{"compound": "monoclinic Ag2Mg2TeO6", "space_group": "C2/m, no. 12", "method": "r2SCAN meta-GGA", "G-modulus [GPa]": 30, "Young's modulus of elasticity [GPa]": 81}
{"compound": "ilmenite-type lithium metaarsenate", "space_group": "R-3, no. 148", "method": "r2SCAN meta-GGA", "κ_L along the highest-κ direction at 300 K (r2SCAN, BTE) [W/(m K)]": 28.55}
{"compound": "tetragonal Ba3CoO5", "space_group": "I4/mcm, no. 140", "method": "HSE06 hybrid DFT", "theoretical bandgap energy [eV]": 1.9}
{"compound": "CuTaO3", "space_group": "C2/m", "method": "AMSET without the carriers' screening of phonons (r2SCAN's bands fitted to HSE06's, with spin-orbit coupling)", "fraction of hole scattering due to polar phonons in the pure crystal at 300 K [%]": 28, "p-type power factor anisotropy at 300 K (AMSET, best-axis peak over worst-axis value at the same doping)": 3.9, "(S²σ)_max for hole doping along the highest-PF axis (AMSET, T = 300 K) [μW/(cm K²)]": 2.0, "p-type conductivity at p = 10¹⁹ cm⁻³ and 300 K (AMSET) [S/cm]": 1, "AMSET-calculated mobility at 300 K for a hole concentration of 10¹⁹ cm⁻³ [cm²/Vs]": 1}
{"compound": "NdVO4", "space_group": "I41/amd", "method": "Boltzmann equation in r2SCAN", "proportion of κ_L due to wave-like phonon tunnelling at 300 K (Boltzmann equation, r2SCAN) [%]": 3.00, "κ_L anisotropy (max/min) at 300 K from the r²SCAN phonon BTE": 1.32, "smallest principal value of the lattice thermal conductivity tensor at 300 K from the Boltzmann transport equation with r²SCAN [W/(m K)]": 8.33, "mean relative phonon linewidth at 300 K (BTE, r2SCAN) [%]": 1.90, "Tr(κ_L)/3 (r2SCAN, T = 300 K) [W/(m K)]": 9.2}
{"compound": "rhombohedral LuZrN2", "space_group": "R-3m, no. 166", "method": "Eliashberg theory (on r2SCAN's linear response, with PBEsol's spin-orbit correction)", "ξ_clean (r²SCAN, incl. spin-orbit coupling correction, if any) [nm]": 321, "λ_ep⟨(ħω)²⟩ in r²SCAN, including any correction for spin–orbit coupling [meV²]": 965, "ω_log (r2SCAN, with any SOC correction) [meV]": 35.3}
{"compound": "rhombohedral Hf3NbC4", "space_group": "R-3m, no. 166", "method": "r2SCAN meta-GGA", "mean atomic volume [Å^3/atom]": 12}
{"compound": "monoclinic Y4Mg3Rh2", "space_group": "P2/m, no. 10", "method": "r2SCAN meta-GGA", "ρ(300 K) for 8 nm × 8 nm wire (r2SCAN, SOC-corrected where applicable) [uOhm cm]": 51.6, "Drude momentum relaxation time of electrons at 300 K in r2SCAN, with any spin-orbit coupling correction included [fs]": 9.9, "phonon-limited electrical resistivity at 77 K from the Ziman formula [uOhm cm]": 9.32, "unscreened plasma frequency (r2SCAN, spin-orbit corrected where applicable) [eV]": 3.14, "d ln ρ_e-ph/dT at T = 300 K (r2SCAN, SOC-corrected where applicable) [% per K]": 0.352, "resistivity along the most resistive direction divided by that along the least resistive (r²SCAN, any spin-orbit correction included)": 1.56}
{"compound": "pyrochlore Lu2Ru2O7", "method": "r2SCAN meta-GGA", "volumetric mass density [g/cm^3]": 8.69, "ΔE vs. competing phases [meV/atom]": -16, "crystal binding energy relative to isolated atoms [eV atom⁻¹]": 6.16}
{"compound": "Ge3AsP2", "space_group": "C2/m", "method": "r2SCAN+rVV10, quasi-harmonic to first order", "c-axis CTE at 300 K (r2SCAN) [×10⁻⁶ K⁻¹]": 6.6}
{"compound": "monoclinic yttrium digermanate", "space_group": "P2_1/m, no. 11", "method": "r2SCAN meta-GGA", "formation energy per atom [eV atom⁻¹]": -2.8}
{"compound": "tetragonal Cd2TeS", "space_group": "P-4m2, no. 115", "method": "DD-r2SCANH with spin-orbit coupling", "theoretical bandgap energy [eV]": 1.5}
{"compound": "tetragonal BaLa2O2", "space_group": "I4/mmm, no. 139", "system": "(001) face", "method": "r2SCAN meta-GGA", "surface energy γ [J/m2]": 0.4}
{"compound": "manganese(II) metasilicate clinopyroxene", "method": "r2SCAN+U", "volumetric mass density [g/cm^3]": 3.78, "ΔE vs. competing phases [meV/atom]": -1, "observed": "density 3.819 g/cm³ (primitive clinopyroxene)"}
{"compound": "LaGa2", "space_group": "P6/mmm", "system": "wavelength: 555, thickness: 200", "method": "PBEsol, for the best-conducting or the mean polarisation", "remark": "above a zero of ε1 at 0.73 eV that is too damped to count", "energy of the lowest-lying plasmon mode for the most conducting or the mean polarization [eV]": 12.61}
{"compound": "cubic MgMo2O4", "space_group": "Fd-3m, no. 227", "system": "temperature: 300, grain: 50, mass of: Mo, mass: 27.0", "method": "Boltzmann equation in r2SCAN+U, with Mo's mass set to 27", "remark": "without scattering by spins", "Tr(κ_ph)/3 at T = 300 K from the phonon Boltzmann equation at the r2SCAN+U level, with one atomic species assigned a different mass [W/(m K)]": 40.00, "largest eigenvalue of the κ_l tensor at 300 K (Peierls–Boltzmann equation, r2SCAN+U, mass of one species rescaled) [W/(m K)]": 40.00, "lattice thermal conductivity along the least conductive direction at 300 K (BTE, r2SCAN+U, atomic mass of one element modified) [W/(m K)]": 40.00, "r²SCAN+U Boltzmann-transport phonon thermal conductivity anisotropy factor (maximum/minimum) at 300 K with one element's atomic mass altered": 1.00, "directionally averaged lattice thermal conductivity of the isotopically pure crystal at 300 K from the Boltzmann transport equation using r²SCAN+U, with an altered atomic mass for one element [W/(m K)]": 41.72, "κ_L along a at 300 K (r2SCAN+U BTE, one element's mass changed) [W/(m K)]": 40.00}